Simulation summary

r2SCAN run on LiHf2N3 (010) (space group Immm) finished: ionization energy = 4.28 eV
r2SCAN run on Zr2Zn2Al (space group Cmmm), (010) surface finished: work function = 4.72 eV